Hg4TeSO8 (P2)
functional: MACE-MPA-0+D3(BJ) (machine-learned potential)
atomic volume: 18.8 Å^3/atom

W₃Au (Pm-3n, no. 223)
functional: r2SCAN meta-GGA
atomic volume: 16.0 Å^3/atom

Fe3Al4 (I4/mmm)
functional: MEAM (force field)
atomic volume: 13.3 Å^3/atom

IrAlO₄ (Cmmm, no. 65)
functional: HSE06 hybrid DFT
atomic volume: 9.7 Å^3/atom